| compound | space group | system | functional | result |
|---|---|---|---|---|
| AsO<sub>4</sub>V | I4<sub>1</sub>/a | - | r²SCAN | ρ<sub>calc</sub> 4.924 g/cm^3; mean nearest-neighbour distance 1.814 Å; lattice parameter a 4.869 Å; unit cell dimension c 10.80 Å; average distance from the As site to its 8 nearest neighbors 2.249 Å |
| Bi<sub>2</sub>CaTl<sub>2</sub> | I4/mmm | - | HSE | near-Fermi-level density of states (DOS, window half-width ≈ 0.2 eV) 0.453 states/eV per atom; relative energy E<sub>rel</sub> (reference: P63/mmc structure) -9.30 meV per atom |
| neptunium tetrabromide | I4<sub>1</sub>/amd | +2.25% biaxial strain in the (100) plane | GGA-PBEsol | largest atomic spin magnetic moment 3.091 Bohr magnetons; strain energy per atom 6.484 meV per atom; mean in-plane stress σ<sub>∥</sub> (positive = tensile) 1.474 GPa |
| B6As5Sb | Pm | -2% biaxial strain in the (100) plane | HSE | lattice parameter a 5.985 Å; cell length b 3.359 Å; unit cell dimension c 8.233 Å; ρ<sub>calc</sub> 5.631 g/cm^3; mean nearest-neighbour distance 2.046 Å; shortest center-to-vertex distance in the As coordination polyhedron 2.019 Å |
| Cd2Pb3O8 | C2/m | on the lattice of Cd2Sn3O8 | TPSS | calculated band gap 0.57 eV |
| ruthenium(VIII) oxide | C2/c | -3% biaxial strain in the (100) plane | evGW0@r²SCAN | calculated band gap 4.97 eV |
| MoPt<sub>2</sub>W | P4/mmm | - | MS2 | calculated band gap 0.00 eV |
| Cd<sub>2</sub>InLiSe<sub>4</sub> | I-42m | -3% biaxial strain in the (001) plane | HSE | volume 27.0 Å³/atom |
| C<sub>4</sub>H<sub>3</sub>N<sub>3</sub> | Pc | at 3 GPa | mTASK | calculated band gap 5.17 eV |
| AgCu<sub>3</sub>Hf<sub>2</sub>S<sub>4</sub>Se<sub>2</sub> | P1 | - | LC-ωPBE | calculated band gap 6.28 eV |
| As<sub>2</sub>CdCs<sub>2</sub>Zn | P-4m2 | - | M11-L | hole eff. mass (directional harmonic avg.) 0.625 m_0 |
| PbS<sub>4</sub>Sr<sub>3</sub> | P4/mmm | - | LDA | formation energy -1.90 eV atom⁻¹ |